First-principles data

Within DFT-r2SCAN, LiMg2Al3Te7 [C2] is found to have a theoretical density of 4.11 g/cm3 and a cohesive energy of 3.23 eV atom⁻¹. Within r2SCAN+U, orthorhombic MgFe2F6 [Pnnm, #58] is found to have a theoretical density of 3.73 g/cm3 and a signed distance to the hull of all other phases (positive above) of 87 meV atom⁻¹. Within DFT-r2SCAN, HfNb3 [Fm-3m] is found to have a theoretical density of 10.05 g/cm3, a signed distance to the hull of all other phases (positive above) of 81 meV atom⁻¹, a cohesive energy of 6.33 eV atom⁻¹ and a density of states at the Fermi level of 1.72 per eV per atom. Within r2SCAN+rVV10, orthorhombic Be2ClF7 [Ama2, #40] is found to have a theoretical density of 2.28 g/cm3, a signed distance to the hull of all other phases (positive above) of 34 meV atom⁻¹ and a cohesive energy of 3.90 eV atom⁻¹. Within r2SCAN+rVV10, monoclinic NaAgGaAlO4 [Pc, #7] is found to have a theoretical density of 4.73 g/cm3 and a cohesive energy of 4.91 eV atom⁻¹. Y2Bi3Te [P4mm] was studied in DFT-r2SCAN, where its theoretical density equals 8.51 g/cm3, its signed distance to the hull of all other phases (positive above) equals 128 meV atom⁻¹, its cohesive energy equals 3.74 eV atom⁻¹ and its density of states at the Fermi level equals 0.66 per eV per atom. As measured, As2O3 (P21/c) has a density of 4020 kg/m³ (monoclinic (claudetite II)) and a cohesive energy of 4.1007 eV per atom (claudetite, 0 K). Within r2SCAN+rVV10, claudetite I (As2O3) is found to have a theoretical density of 4.29 g/cm3, a signed distance to the hull of all other phases (positive above) of -127 meV atom⁻¹ and a cohesive energy of 4.23 eV atom⁻¹. tetragonal Ag2BeSiO4 [I-4, #82] was studied in DFT-r2SCAN, where its theoretical density equals 5.92 g/cm3, its signed distance to the hull of all other phases (positive above) equals 9 meV atom⁻¹ and its cohesive energy equals 5.13 eV atom⁻¹. Within DFT-r2SCAN, Y3AlPo6 [Cmc21] is found to have a theoretical density of 7.23 g/cm3, a signed distance to the hull of all other phases (positive above) of 77 meV atom⁻¹ and a cohesive energy of 3.93 eV atom⁻¹. Within DFT-r2SCAN, orthorhombic LiTb2Ni6Al7Si2 [Cmmm, #65] is found to have a theoretical density of 5.74 g/cm3, a signed distance to the hull of all other phases (positive above) of 61 meV atom⁻¹ and a density of states at the Fermi level of 0.31 per eV per atom. HfTaCN [P4/mmm] was studied in DFT-r2SCAN, where its theoretical density equals 14.08 g/cm3, its cohesive energy equals 7.92 eV atom⁻¹ and its density of states at the Fermi level equals 0.31 per eV per atom. orthorhombic Ta6Si5 [Ibam, #72] was studied in DFT-r2SCAN, where its theoretical density equals 11.97 g/cm3, its signed distance to the hull of all other phases (positive above) equals 91 meV atom⁻¹, its cohesive energy equals 6.98 eV atom⁻¹ and its density of states at the Fermi level equals 0.44 per eV per atom. tetragonal Cs4SnO4 [P-421c, #114] was studied in DFT-r2SCAN, where its theoretical density equals 4.97 g/cm3, its signed distance to the hull of all other phases (positive above) equals 48 meV atom⁻¹ and its cohesive energy equals 3.50 eV atom⁻¹. orthorhombic Cs2GaSb2 [Pnma, #62] was studied in r2SCAN+rVV10, where its theoretical density equals 4.60 g/cm3, its signed distance to the hull of all other phases (positive above) equals -63 meV atom⁻¹ and its cohesive energy equals 2.62 eV atom⁻¹. Within DFT-r2SCAN, orthorhombic YTc2 [Pnma, #62] is found to have a theoretical density of 8.52 g/cm3, a signed distance to the hull of all other phases (positive above) of 32 meV atom⁻¹, a cohesive energy of 5.69 eV atom⁻¹ and a density of states at the Fermi level of 0.96 per eV per atom. tetragonal Ba3Dy2Zn2As2O5 [P42/mnm, #136] was studied in r2SCAN+rVV10, where its theoretical density equals 6.80 g/cm3 and its signed distance to the hull of all other phases (positive above) equals 3 meV atom⁻¹.